Calculated properties

r²SCAN+SOC gives the (100) surface of NiAsS (space group Pca21) (5.6 Å film) (remark: doubtful: it includes the strain energy of another functional's geometry) a surface energy of 0.5 J/m2. PET-OMat-S (machine-learned potential) gives the B₅SbAs₄ (11-20) surface (space group R3m) (3.4-Å-thick slab) a surface energy of 1.0 J/m2. DFT-PBEsol predicts that the Al₂AgMn (110) surface (space group P4/mmm) (5.9-Å-thick slab) has a surface energy of 1.6 J/m2. DFT-PBEsol predicts that the (11-20) facet of tristrontium dibismuthide (Sr₃Bi₂) (space group P-3m1) (5.6-Å-thick slab) has a surface energy of 0.5 J/m2. PET-OMat-S (machine-learned potential) predicts that the (110) surface of GaSnBi (space group I4mm) (12.2 Å film) has a surface energy of 0.3 J/m2. DFT-r2SCAN predicts that the (11-20) facet of lithium indium diselenide (LiInSe₂) (space group R-3m) (11.7-Å-thick slab) has a surface energy of 0.5 J/m2. DFT (LDA) gives the ordered Sr₀.₂Ca₀.₈S (100) surface (space group C2/m) (11.6-Å-thick slab) (remark: doubtful: it includes the strain energy of another functional's geometry) a surface energy of 1.3 J/m2. DFT-HSE06 gives the In₃Se₂S₂ (001) surface (space group C2/m) (6.6-Å-thick slab) (remark: doubtful: it includes the strain energy of another functional's geometry) a surface energy of 0.2 J/m2. r²SCAN+rVV10 gives the Mo₃VNb (001) surface (space group Cmcm) (8.8-Å-thick slab) a surface energy of 3.1 J/m2. DFT-HSE06 predicts that the InMgCa₃ (001) surface (space group Cmcm) (10.9-Å-thick slab) (remark: doubtful: it includes the strain energy of another functional's geometry) has a surface energy of 0.6 J/m2. DFT-r2SCAN predicts that the In₃Sc₂Sr (101) surface (space group P4/mmm) (3.5-Å-thick slab) has a surface energy of 1.1 J/m2. DFT-r2SCAN gives the (100) surface of SrFeRhAs2 (space group I-4m2) (7.9 Å film) a surface energy of 0.8 J/m2.